Calculated properties

[DFT-PBEsol] copper silver titanium telluride Cu3AgTiTe4 (space group I222), under biaxial strain of -2.4% in the (001) plane, other dimensions fixed: energy relative to the unstrained structure = 12.31 meV per atom, average in-plane stress (σ_xx + σ_yy)/2 (tensile > 0) = -3.510 GPa